Simulation summary

Compound; Symmetry; Case; Method; Result
BiVC2; P63mc; +2.4% biaxial strain in the (0001) plane; PBE+D3(BJ); lowest zone-center optical phonon frequency (negative if imaginary) -25.98 cm-1
tetragonal BaMnPAs; I4/mmm, #139; at 2 gigapascals; PBEsol; "lattice parameter a 3.868 Å; length of lattice vector c 22.90 Å; density 5.780 g/cm³; ⟨dNN⟩ 2.660 Å; min. Mn–1NN distance 2.314 Å; d_max from Mn to its first coordination shell 2.314 Å"
tetragonal Ti2Pt2GeSi; P-4m2, #115; ε_biax = +1.5% in the (001) plane; r²SCAN; lowest zone-center optical phonon frequency (negative if imaginary) 113.6 cm-1
MoReSe4; P-6m2; at 1 GPa; SCAN; density of states N(E) averaged over approximately EF ± 0.2 eV 0.478 states/eV per atom